## bilayer of GaSe-type Ga2SSe (Se-Ga-Ga-S from the bottom) on GaSe with its upper layer shifted 5/12 of the cell's long diagonal from AbbA AccA stacking, sites lettered from the bottom, anions in capitals, strained to a common lattice, AbbA BaaB is at 1/3
r2SCAN+rVV10 results
remark: not checked against measurements
E_rel vs. AbbA BaaB stacking: 7.47 meV per unit cell
d_int (distance between the layers' facing atomic planes): 3.388 Å
out-of-plane potential difference (top minus bottom, in vacuum): -221.9 mV

## bilayer of GaSe-type GaInS2 (S-Ga-In-S from the bottom) on GaSe in AbbA AccA stacking, atomic planes listed from the bottom, A/B/C for anions, layers strained to share one in-plane unit cell
r2SCAN+rVV10 results
remark: not checked against measurements
E_rel vs. AbbA BaaB stacking: 70.06 meV per unit cell
d_int (distance between the layers' facing atomic planes): 3.900 Å
out-of-plane potential difference (top minus bottom, in vacuum): -362.3 mV

## antiparallel bilayer of GaSe-type AlS midway between AbbA BaaB and AbbA CbbC stacking, stacking sequence read from the bottom up, capital letters denote anions
r2SCAN+rVV10 results
remark: not checked against measurements
E_rel vs. AbbA BaaB stacking: 12.81 meV per unit cell
d_int (distance between the layers' facing atomic planes): 3.369 Å

## bilayer of GaSe-type GaInS2 (S-Ga-In-S from the bottom) on GaSe-type GaInS2 (S-In-Ga-S from the bottom) midway between AbbA BaaB and AbbA CbbC stacking, stacking sequence read from the bottom up, capital letters denote anions
optB86b-vdW results
remark: not checked against measurements
E_rel vs. AbbA BaaB stacking: 14.68 meV per unit cell
d_int (distance between the layers' facing atomic planes): 3.182 Å